Computed values

compound; space group; case; functional; nearest Ar–Ta separation [angstrom]; nearest Ar–N separation [angstrom]; distance from Ar to the nearest ideal N lattice site (vacant) [angstrom]
tantalum mononitride; P-62m; Ar at a vacancy trap on the N sublattice, Ar adjacent to 5 Ta and 4 N; r²SCAN; 2.24; 2.75; 0.20